Task: estimate the HSE06 result for the (10-10) face of Ca3ZnAl3Sn2 [P-62m, no. 189] (12.6 Å thick layer).
Answer: calculated band gap 0.00 eV